LAK on r2SCAN geometries predicts that a Zn atom (bonded to 4 O at 1.87 to 2.15 Å) in InGaZnO₄ in the amorphous phase (defect-free, quenched sample 1) (remark: such values missed their lab check; a learned potential made the glass) has a ⁶⁷Zn NMR quadrupolar coupling parameter C_Q of 33.1 MHz.